Crystal  Case  Method  Remark  Nearest-neighbour Si_ads–Ir_surf distance [Å]  Intra-adsorbate Si–H bond length [Å]
SiH2 adsorbed on Si-terminated IrSi(011) (axes b < a < c) precovered with 10.2 F per nm²  1.57 nm² cell  rev-vdW-DF2  the surface itself rearranges; the layer rearranges into a lower form than its reference; the layer has a lower arrangement that the search missed; the search may have missed a lower arrangement of the layer; may include a further rebuilding of the surface  2.38  1.49